Calculated properties

LaTiGe (space group P4/nmm) by HSE12s (remark: doubtful) -> net magnetic moment 0.32 μB per atom
tetragonal FeTaTi$_2$ (space group P4/mmm), (110)-oriented surface, t$_{film}$ = 6.3 Å by PET-OMat-S (machine-learned potential) -> surface energy 2.01 J/m²